Simulation summary

compound, symmetry, method, result
monoclinic Cl8 Fe2 Sn1, C2/m, r2SCAN+U+rVV10, average Bader charge of Fe 1.59 e; average Bader charge of Sn 1.41 e; average Bader charge of Cl -0.57 e
tetragonal Ge1 Li2 O5 V1, P4/nmm, r2SCAN+U, average Bader charge of Li 0.91 e; average Bader charge of Ge 2.47 e; average Bader charge of V 2.15 e; average Bader charge of O -1.29 e
orthorhombic Ru2 Sn1 Y2, Immm, r2SCAN, average Bader charge of Y 1.61 e; average Bader charge of Ru -1.38 e; average Bader charge of Sn -0.45 e
orthorhombic Mg1 P1 Pt2, Pnma, r2SCAN, average Bader charge of Mg 1.66 e; average Bader charge of Pt -0.78 e; average Bader charge of P -0.10 e